{"compound": "YTlSSe", "space_group": "P63mc", "method": "r²SCAN+SOC", "calculated E_g (direct) [eV]": 2.620}
{"compound": "AgInHfS3", "space_group": "Cmcm", "system": "(110) facet, slab thickness = 10.5 Å", "method": "GGA-PBEsol", "calculated E_g (direct) [eV]": 0.780}